First-principles data

| Formula | Symmetry | measured | Functional | Remark | Formation energy [eV per atom] |
|---|---|---|---|---|---|
| Mn3NiN | Pm-3m | - | PBEsol | - | -0.21 |
| Ca3Hf3Ge2C2 | P-4m2 | - | WC | doubtful: it includes the strain energy of another functional's geometry | -0.29 |
| Zr2NbSiO8 | Cmmm | - | SevenNet-l3i5 (machine-learned potential) | - | -2.81 |
| LaMnFe | Imma | - | PBE | - | 0.17 |
| SrSnHf2O6 | P4/mmm | - | PBE | doubtful | -2.91 |
| PbGeO4 | Cmmm | - | r2SCAN | doubtful: it includes the strain energy of another functional's geometry | -1.32 |
| Li2PbNSb | P4/mmm | - | PET-OMAD-S (machine-learned potential) | - | -0.01 |
| HfTi2C3 | C2/m | - | PBE | - | -0.87 |
| RhCo | R-3m | - | PBEsol | - | 0.08 |
| CsCl-type LiHg | Pm-3m | formation enthalpy -88 kJ/mol | PBE+D3 | - | -0.41 |
| YInN2 | P4/mmm | - | r2SCAN | - | -0.91 |
| Pb3SiGe4 | P-43m | - | r2SCAN+SOC | - | 0.23 |